Ti2CrN3 (C2/m, monoclinic)
functional: DFT-PBEsol
density of states within about 0.4 eV of the Fermi energy: 0.406 states/eV per atom
spin polarization around the Fermi energy: -9.98 %
maximum site-projected spin moment: 2.035 μ_B

KIn2Ga2 (I4/mmm, tetragonal), K_In× center, supercell of 25 atoms
functional: DFT (r2SCAN)
density of states within about 0.4 eV of the Fermi energy: 0.303 states/eV per atom

Al2Cu (P-3m1, trigonal), Zn_Al center, 1/18 substitution
functional: optB88-vdW
density of states within about 0.4 eV of the Fermi energy: 0.267 states/eV per atom

LiPtAl2 (Fm-3m), neutral Al-on-Li antisite, 32-atom cell
functional: DFT (r2SCAN)
density of states within about 0.4 eV of the Fermi energy: 0.190 states/eV per atom